Calculated properties

ordered CuSn₀.₅Si₀.₅O₃ in Pmm2 by r2SCAN+D3(BJ) (remark: not the ground state) → net magnetic moment 0.20 μB per atom
TiSi₄TaC₆ in P3m1, -1.2% biaxial strain in the (10-10) plane by r2SCAN+SOC → volume 11.2 Å³ per atom
BaSr4N2S2 in C2/m by AM05 → calculated smallest direct gap 0.987 eV
Bi₂O₂Te in I4/mmm, +1.6% biaxial strain in the (110) plane, other dimensions held by PBEsol → lowest optical phonon at the zone centre (negative if imaginary) 31.17 cm⁻¹
NaGaIn₂I₆ in R3̄ by PBEsol → formation energy -0.71 eV per atom
Mg₂PtAg in Fm3̄m by HSE06 → calculated band gap 0.00 eV
ZrSi₅C₆ in R3 by GFN1-xTB (tight binding) (remark: doubtful) → hole mass (harmonic mean over directions) 3.582 m_e
ScPdNiIn in F-43m by r²SCAN → density 8.262 g/cm³, mean distance to the nearest neighbour 2.768 Å, lattice constant a 6.392 Å, mean distance from the Pd site to its 8 nearest neighbours 2.768 Å
TiS3 in Cmcm, +1.5% biaxial strain in the (010) plane by PET-MAD-S 1.6+D3(BJ) (machine-learned potential) (remark: without LO-TO splitting) → highest zone-center phonon frequency 573 cm⁻¹ [experiment: unstrained TiS3 (type B, P21/m): highest zone-centre phonon 559 cm⁻¹ (Ag diatomic stretching mode, Raman scattering)]
LaNiAl₄Ge₂ in R3̄m by HSE06 → lowest optical phonon at the zone centre (negative if imaginary) 82.17 cm⁻¹
Mg₂Al₂S₂Se₃ in P3̄m1, -4.5% uniaxial strain along [1-100] by PBEsol+D4+SOC (remark: without LO-TO splitting) → highest zone-center phonon frequency 573 cm⁻¹
CoNi₂Ga₃ in P4/mmm by PBEsol → density of states within about 0.2 eV of the Fermi level 0.552 states/eV per atom, shear modulus (Hill average) 51.71 GPa, Young's modulus (Hill average) 141.8 GPa, elastic constant C11 220.1 GPa, elastic constant C12 161.8 GPa, elastic constant C13 174.6 GPa